Relaxed structures from a DFT study of Al on Si's site at the Si core of the 90° Shockley partial in SiC (F-43m)

They can include metastable forms and reference structures, such as a clean host or a free molecule. Learned potentials proposed many of the starting structures, and made any amorphous part.

The defect in the dipole's cell (AlC288Si287, charge -1), relaxed in r2SCAN:
576
Lattice="15.0888 -15.1411 0.0158 16.9147 15.1411 -0.0209 0 0 12.3218" pbc="T T T"
Si 17.456 -12.285 0.011
C 12.055 -10.416 0.01
Si 13.837 -9.778 0.009
C 8.445 -7.877 0.017
C 13.826 -7.884 0.007
Si 15.609 -7.254 0.006
C 15.649 -5.364 0.005
C 20.929 -5.38 0.006
Si 22.701 -4.787 0.022
Si 6.592 -4.67 0.013
Si 17.434 -4.733 0.003
C 22.754 -2.901 0.024
C 27.844 -2.918 0.007
C 6.44 -2.816 0.013
C 12.207 -2.826 0.001
C 17.543 -2.844 0.001
Si 2.869 -2.196 0.012
Si 14.033 -2.201 0.002
C 2.607 -0.307 0.032
C 14.296 -0.316 0.003
Si 0.808 0.321 0.004
Si 6.04 0.38 0.013
C 16.278 2.21 -0.002
C 27.267 2.158 0.005
Si 18.078 2.842 -0.006
Si 29.044 2.83 -0.006
Si 12.818 2.891 -0.001
C 18.152 4.732 0.001
C 23.55 4.685 0.029
C 12.866 4.761 0.005
Si 25.353 5.339 0.005
Si 14.627 5.374 0.002
Si 19.949 5.355 0.005
C 9.339 7.241 -0.003
C 19.963 7.25 0.003
C 14.634 7.253 0.006
Si 11.103 7.849 0.019
Si 16.399 7.887 0
Si 21.754 7.89 0.007
C 11.081 9.713 0.047
C 16.36 9.773 -0.004
C 21.723 9.78 -0.003
Si 12.826 10.354 0.005
Si 18.125 10.409 -0.007
C 18.022 12.298 -0.014
Si 14.469 12.907 -0.017
Si 10.905 0.484 0.136
Si 23.544 2.76 0.065
Si 24.523 -2.324 0.17
C 25.056 -0.5 0.606
Si 8.791 0.501 1.151
C 26.59 -0.494 1.316
C 13.05 -12.936 1.547
C 14.738 -10.407 1.549
C 20.027 -10.361 1.532
Si 16.506 -9.771 1.547
C 11.133 -7.888 1.548
C 16.493 -7.885 1.545
C 21.775 -7.881 1.537
Si 12.932 -7.253 1.548
Si 23.546 -7.295 1.549
Si 18.262 -7.25 1.544
C 12.973 -5.355 1.549
C 18.295 -5.368 1.543
C 7.556 -5.289 1.547
Si 20.068 -4.753 1.545
Si 9.389 -4.651 1.52
Si 14.775 -4.729 1.547
C 20.153 -2.868 1.54
C 9.488 -2.768 1.515
C 14.887 -2.837 1.548
Si 11.34 -2.173 1.54
Si 16.699 -2.205 1.539
C 22.173 -0.381 1.489
C 16.939 -0.318 1.526
Si 18.762 0.311 1.498
Si 30.172 0.311 1.511
C 3.255 2.231 1.534
C 13.646 2.217 1.54
C 18.961 2.2 1.528
C 8.449 2.326 1.468
Si 15.422 2.847 1.54
Si 20.795 2.807 1.534
Si 4.977 2.909 1.515
Si 10.197 2.942 1.523
C 15.494 4.735 1.542
C 20.847 4.711 1.543
C 26.244 4.668 1.539
C 10.22 4.795 1.537
Si 6.695 5.402 1.506
Si 11.987 5.378 1.544
Si 17.273 5.367 1.541
C 17.288 7.258 1.541
C 22.669 7.255 1.55
Si 13.746 7.871 1.547
Si 19.07 7.892 1.54
C 13.712 9.748 1.549
C 19.036 9.786 1.537
Si 15.461 10.394 1.537
Si 20.819 10.435 1.534
C 15.367 12.28 1.524
Si 17.106 12.929 1.525
C 16.882 14.821 1.519
Si 14.813 -12.296 1.55
Si 11.133 -9.801 1.552
Si 7.548 -7.217 1.558
C 23.543 -5.446 1.559
Si 25.292 -4.84 1.625
C 3.803 -2.811 1.565
Si 21.926 -2.272 1.553
Si 26.965 -2.33 1.554
Si 5.599 -2.15 1.554
C 5.322 -0.252 1.61
C 11.756 -0.307 1.59
Si 3.478 0.342 1.564
Si 13.495 0.322 1.558
Si 26.269 2.731 1.552
Si 22.655 5.335 1.568
C 11.988 7.242 1.556
C 25.263 -2.996 1.715
C 24.384 2.109 1.657
Si 23.921 0.234 1.869
C 9.09 -0.275 2.89
Si 8.63 -2.114 3.015
C 29.275 -0.337 3.011
Si 21.342 0.27 3.019
Si 27.4 0.265 2.964
Si 7.577 2.947 3.012
C 7.577 4.804 3.042
C 15.712 -12.927 3.089
Si 17.463 -12.287 3.092
C 12.051 -10.423 3.089
C 17.394 -10.402 3.087
Si 13.835 -9.783 3.088
Si 19.148 -9.759 3.081
C 8.444 -7.882 3.096
C 13.826 -7.889 3.086
C 19.132 -7.886 3.083
Si 15.609 -7.256 3.085
Si 20.895 -7.274 3.079
Si 10.242 -7.232 3.089
C 15.651 -5.367 3.084
C 20.905 -5.416 3.084
C 10.269 -5.319 3.081
Si 22.67 -4.846 3.092
Si 12.088 -4.706 3.091
Si 17.434 -4.735 3.083
Si 6.658 -4.628 3.089
C 22.678 -3.02 3.089
C 27.846 -2.904 3.102
C 12.191 -2.809 3.106
C 17.54 -2.847 3.08
C 6.647 -2.667 3.088
Si 2.86 -2.199 3.09
Si 14.031 -2.195 3.095
Si 19.328 -2.223 3.077
C 2.616 -0.306 3.089
C 14.3 -0.309 3.112
C 19.549 -0.334 3.056
Si 0.82 0.322 3.071
Si 10.859 0.342 3.086
Si 16.104 0.322 3.085
C 11.014 2.236 3.059
C 16.286 2.211 3.078
C 21.659 2.158 3.096
C 27.242 2.164 3.065
C 5.82 2.354 3.066
Si 18.086 2.841 3.073
Si 29.032 2.819 3.061
Si 12.787 2.851 3.075
C 12.846 4.734 3.083
C 18.159 4.735 3.078
C 23.546 4.683 3.129
Si 25.353 5.333 3.086
Si 9.341 5.396 3.072
Si 14.617 5.361 3.082
Si 19.957 5.361 3.082
C 14.628 7.243 3.085
C 9.338 7.252 3.082
C 19.977 7.265 3.08
Si 11.106 7.845 3.102
Si 16.395 7.882 3.081
Si 21.773 7.911 3.084
C 11.09 9.698 3.129
C 16.357 9.769 3.077
C 21.762 9.832 3.075
Si 12.826 10.357 3.094
Si 18.122 10.407 3.074
C 18.017 12.295 3.068
Si 14.463 12.916 3.056
Si 6.009 0.499 3.208
Si 23.533 2.761 3.185
Si 24.358 -2.348 3.267
C 23.846 -0.514 3.731
Si 8.103 0.506 4.245
C 22.307 -0.501 4.404
C 26.732 -0.381 4.548
C 8.435 2.32 4.548
C 13.036 -12.94 4.622
Si 14.807 -12.302 4.628
C 14.734 -10.411 4.628
C 20.028 -10.362 4.63
Si 11.152 -9.782 4.631
Si 16.504 -9.775 4.627
C 11.145 -7.879 4.626
C 16.49 -7.888 4.626
C 21.777 -7.879 4.621
Si 12.939 -7.25 4.626
Si 18.259 -7.254 4.622
Si 23.546 -7.285 4.637
Si 7.547 -7.225 4.637
C 12.981 -5.357 4.625
C 18.29 -5.375 4.623
C 23.544 -5.429 4.644
C 7.552 -5.298 4.633
Si 20.062 -4.766 4.622
Si 9.372 -4.662 4.624
Si 14.781 -4.731 4.625
C 20.139 -2.892 4.62
C 3.805 -2.83 4.624
C 14.898 -2.842 4.626
C 9.409 -2.733 4.63
Si 21.909 -2.328 4.611
Si 26.959 -2.273 4.632
Si 16.704 -2.205 4.622
Si 5.581 -2.145 4.623
C 16.942 -0.318 4.621
Si 3.417 0.334 4.645
Si 13.434 0.337 4.646
Si 18.743 0.315 4.603
Si 30.151 0.308 4.571
C 3.251 2.229 4.622
C 13.636 2.22 4.62
C 18.949 2.206 4.617
Si 15.421 2.845 4.617
Si 20.776 2.822 4.621
Si 26.339 2.809 4.637
Si 4.978 2.908 4.618
Si 10.191 2.897 4.596
C 15.493 4.734 4.621
C 20.84 4.722 4.627
C 26.28 4.712 4.622
C 10.214 4.766 4.608
Si 22.648 5.346 4.649
Si 6.697 5.399 4.592
Si 11.982 5.367 4.625
Si 17.274 5.365 4.619
C 11.986 7.234 4.638
C 17.289 7.255 4.62
C 22.665 7.262 4.631
Si 13.746 7.865 4.627
Si 19.07 7.888 4.62
C 13.714 9.74 4.628
C 19.036 9.781 4.614
Si 15.461 10.395 4.616
Si 20.817 10.425 4.613
C 15.365 12.285 4.603
Si 17.106 12.931 4.603
C 16.884 14.824 4.585
Si 25.301 -4.828 4.684
C 25.278 -2.976 4.74
Si 11.302 -2.158 4.652
C 5.16 -0.281 4.68
C 11.577 -0.27 4.693
C 24.557 2.142 4.742
Si 24.988 0.26 4.954
C 7.824 -0.283 5.961
Si 21.515 0.261 6.049
Si 8.327 -2.138 6.096
C 19.637 -0.337 6.102
C 29.358 -0.34 6.126
Si 27.566 0.264 6.082
C 21.691 2.159 6.138
C 5.871 2.257 6.144
Si 7.586 2.931 6.1
C 7.577 4.79 6.127
Si 9.342 5.384 6.147
C 18.028 12.299 6.146
Si 14.468 12.907 6.144
C 15.707 -12.927 6.17
Si 17.457 -12.286 6.172
C 12.056 -10.419 6.171
C 17.393 -10.398 6.168
Si 13.838 -9.78 6.17
Si 19.147 -9.743 6.162
C 8.445 -7.879 6.178
C 13.828 -7.886 6.168
C 19.137 -7.868 6.163
Si 15.61 -7.255 6.167
Si 20.906 -7.254 6.161
Si 10.245 -7.239 6.165
C 15.652 -5.365 6.166
C 20.929 -5.38 6.166
C 10.278 -5.33 6.152
Si 22.701 -4.787 6.183
Si 6.605 -4.69 6.173
Si 12.096 -4.716 6.163
Si 17.436 -4.733 6.164
C 22.754 -2.901 6.185
C 27.843 -2.918 6.168
C 6.526 -2.801 6.169
C 12.205 -2.825 6.162
C 17.547 -2.844 6.161
Si 2.876 -2.195 6.173
Si 14.04 -2.2 6.163
Si 19.341 -2.22 6.153
C 2.611 -0.308 6.193
C 14.297 -0.314 6.164
Si 0.809 0.32 6.165
Si 16.093 0.322 6.152
Si 6.049 0.359 6.177
C 16.279 2.211 6.159
C 27.267 2.158 6.166
C 11.069 2.345 6.153
Si 18.079 2.843 6.155
Si 23.544 2.76 6.226
Si 29.044 2.828 6.155
Si 12.822 2.895 6.16
C 18.154 4.734 6.161
C 23.55 4.685 6.19
C 12.866 4.763 6.166
Si 25.353 5.336 6.166
Si 14.628 5.376 6.163
Si 19.95 5.358 6.166
C 9.339 7.241 6.157
C 14.635 7.254 6.167
C 19.967 7.255 6.163
Si 11.103 7.849 6.18
Si 16.4 7.888 6.161
Si 21.758 7.893 6.168
C 11.081 9.713 6.208
C 16.362 9.774 6.157
C 21.732 9.792 6.158
Si 12.826 10.353 6.166
Si 18.128 10.41 6.154
Si 24.524 -2.324 6.331
Si 10.911 0.497 6.299
C 25.056 -0.5 6.767
Si 8.81 0.502 7.333
C 26.59 -0.494 7.477
C 9.416 -2.728 7.603
C 8.446 2.32 7.625
C 13.051 -12.937 7.707
Si 14.814 -12.296 7.711
C 14.738 -10.407 7.709
C 20.028 -10.365 7.689
Si 11.134 -9.804 7.712
Si 16.506 -9.772 7.708
C 11.135 -7.892 7.706
C 16.493 -7.885 7.706
C 21.775 -7.88 7.697
Si 12.933 -7.255 7.708
Si 23.546 -7.295 7.71
Si 7.548 -7.224 7.722
Si 18.262 -7.25 7.704
C 12.975 -5.357 7.706
C 18.296 -5.368 7.704
C 23.542 -5.446 7.719
C 7.553 -5.293 7.71
Si 20.069 -4.753 7.706
Si 9.375 -4.658 7.671
Si 14.778 -4.73 7.706
C 20.153 -2.868 7.701
C 3.823 -2.811 7.718
C 14.893 -2.838 7.706
Si 21.927 -2.272 7.715
Si 26.965 -2.33 7.716
Si 11.345 -2.155 7.688
Si 16.703 -2.205 7.699
Si 5.616 -2.143 7.737
C 22.173 -0.381 7.65
C 16.94 -0.318 7.687
Si 3.479 0.342 7.725
Si 13.499 0.326 7.72
Si 18.763 0.312 7.659
Si 30.172 0.311 7.672
C 3.257 2.229 7.693
C 13.648 2.219 7.702
C 18.962 2.2 7.689
Si 26.269 2.73 7.713
Si 15.424 2.849 7.701
Si 20.795 2.807 7.695
Si 4.98 2.904 7.677
Si 10.197 2.943 7.685
C 15.495 4.736 7.703
C 20.847 4.711 7.704
C 26.244 4.668 7.7
C 10.218 4.794 7.699
Si 22.655 5.334 7.729
Si 6.695 5.403 7.666
Si 11.987 5.378 7.705
Si 17.274 5.369 7.702
C 11.988 7.242 7.717
C 17.29 7.26 7.702
C 22.669 7.256 7.711
Si 13.746 7.871 7.708
Si 19.072 7.893 7.702
C 13.712 9.748 7.709
C 19.04 9.788 7.697
Si 15.461 10.395 7.697
Si 20.823 10.435 7.699
C 15.367 12.28 7.684
Si 17.106 12.93 7.684
C 16.882 14.821 7.679
Si 25.291 -4.84 7.786
C 5.331 -0.254 7.773
C 11.757 -0.299 7.75
C 24.384 2.109 7.818
C 25.263 -2.996 7.876
Si 23.921 0.234 8.03
C 9.089 -0.271 9.06
Si 27.401 0.265 9.125
C 15.712 -12.927 9.249
C 12.051 -10.424 9.25
C 17.394 -10.401 9.247
Si 13.835 -9.783 9.248
Si 19.148 -9.759 9.24
C 13.826 -7.889 9.247
C 19.132 -7.886 9.242
Si 15.609 -7.256 9.246
Si 20.895 -7.274 9.24
Si 10.242 -7.231 9.242
C 15.651 -5.367 9.245
C 20.905 -5.415 9.246
C 10.269 -5.317 9.225
Si 12.088 -4.706 9.244
Si 17.434 -4.735 9.244
C 12.194 -2.809 9.247
C 17.541 -2.847 9.241
Si 14.033 -2.195 9.247
Si 19.328 -2.223 9.238
Si 8.631 -2.111 9.195
C 2.615 -0.306 9.246
C 19.549 -0.334 9.217
C 29.276 -0.337 9.172
Si 0.82 0.322 9.23
Si 16.105 0.322 9.246
Si 21.342 0.27 9.18
C 11.015 2.237 9.22
C 16.286 2.211 9.239
C 27.242 2.164 9.226
C 5.817 2.358 9.228
Si 18.086 2.841 9.234
Si 29.033 2.819 9.222
Si 12.787 2.851 9.237
Si 7.574 2.951 9.172
C 12.846 4.734 9.244
C 18.159 4.735 9.239
C 7.576 4.807 9.199
Si 25.353 5.334 9.249
Si 9.34 5.398 9.234
Si 14.617 5.361 9.243
Si 19.957 5.361 9.244
C 14.628 7.243 9.246
C 9.338 7.253 9.243
C 19.977 7.266 9.242
Si 16.395 7.882 9.242
Si 21.773 7.912 9.248
C 16.357 9.769 9.237
C 21.763 9.832 9.238
Si 18.123 10.407 9.235
C 18.018 12.296 9.223
Si 14.463 12.916 9.217
Si 17.463 -12.287 9.253
C 8.444 -7.881 9.258
Si 22.67 -4.846 9.253
Si 6.658 -4.626 9.261
C 22.678 -3.019 9.25
C 27.847 -2.904 9.263
C 6.648 -2.667 9.261
Si 2.861 -2.198 9.25
C 14.301 -0.309 9.271
Si 10.861 0.343 9.256
C 21.659 2.158 9.257
Si 23.533 2.761 9.347
C 23.547 4.684 9.29
Si 11.106 7.845 9.263
C 11.09 9.698 9.29
Si 12.826 10.357 9.255
Si 24.358 -2.348 9.428
Si 6.009 0.503 9.377
C 23.846 -0.513 9.892
Si 8.095 0.52 10.423
C 22.306 -0.502 10.565
C 9.477 -2.765 10.719
C 26.733 -0.38 10.709
Si 30.152 0.308 10.732
C 8.434 2.338 10.7
C 16.884 14.824 10.744
C 13.036 -12.939 10.783
Si 14.808 -12.301 10.789
C 14.734 -10.41 10.79
C 20.026 -10.357 10.789
Si 11.151 -9.779 10.791
Si 16.504 -9.774 10.788
C 11.143 -7.875 10.784
C 16.49 -7.888 10.787
C 21.777 -7.878 10.781
Si 18.259 -7.254 10.783
Si 23.546 -7.285 10.798
Si 7.547 -7.218 10.8
Si 12.937 -7.248 10.786
C 12.979 -5.355 10.782
C 18.29 -5.375 10.785
C 23.545 -5.429 10.806
C 7.555 -5.291 10.797
Si 20.062 -4.766 10.784
Si 25.301 -4.827 10.845
Si 14.778 -4.73 10.785
Si 9.383 -4.649 10.776
C 20.139 -2.892 10.782
C 3.789 -2.829 10.779
C 14.894 -2.841 10.784
Si 21.908 -2.328 10.772
Si 26.959 -2.273 10.793
Si 11.301 -2.173 10.798
Si 16.701 -2.205 10.782
Si 5.568 -2.148 10.809
C 5.151 -0.276 10.84
C 16.942 -0.319 10.782
Si 3.414 0.335 10.805
Si 13.433 0.333 10.808
Si 18.743 0.315 10.764
C 3.248 2.232 10.782
C 13.636 2.218 10.781
C 18.949 2.205 10.778
Si 15.42 2.844 10.778
Si 20.775 2.822 10.782
Si 26.339 2.81 10.799
Si 4.973 2.915 10.78
Si 10.189 2.9 10.757
C 15.492 4.733 10.782
C 20.84 4.721 10.788
C 26.28 4.713 10.783
C 10.215 4.769 10.769
Si 22.649 5.347 10.81
Si 6.697 5.4 10.754
Si 11.982 5.368 10.787
Si 17.273 5.364 10.78
C 11.986 7.235 10.799
C 17.287 7.254 10.781
C 22.666 7.262 10.792
Si 13.746 7.865 10.788
Si 19.069 7.887 10.782
C 13.715 9.74 10.788
C 19.033 9.779 10.775
Si 15.461 10.395 10.777
Si 20.814 10.426 10.778
C 15.366 12.285 10.763
Si 17.107 12.931 10.762
C 25.278 -2.975 10.901
C 11.582 -0.277 10.852
C 24.557 2.143 10.903
Si 24.989 0.26 11.115
C 7.78 -0.204 12.117
Si 21.514 0.261 12.21
Si 27.567 0.264 12.243
C 15.705 -12.927 12.331
C 17.393 -10.397 12.329
Si 19.147 -9.741 12.323
C 19.137 -7.867 12.324
Si 20.906 -7.254 12.322
Si 10.245 -7.234 12.326
C 10.281 -5.331 12.312
Si 12.094 -4.714 12.323
Si 19.339 -2.22 12.314
Al 8.336 -2.139 12.258
C 19.636 -0.337 12.263
C 29.359 -0.34 12.287
Si 16.091 0.321 12.313
C 21.691 2.159 12.299
C 5.858 2.276 12.306
C 11.067 2.338 12.313
Si 7.583 2.93 12.261
C 7.576 4.792 12.288
Si 9.342 5.384 12.308
